DFT results

a-InGaZnO4 obtained at a quenching rate of 3 K ps⁻¹, Zn atom (bonded to 4 O at 1.93 to 2.00 Å), defect-free, quenched sample 4
functional: HSE06 on r2SCAN geometries
remark: such values missed their lab check; a learned potential made the glass
electric quadrupole interaction constant C_Q(⁶⁷Zn): -21.6 MHz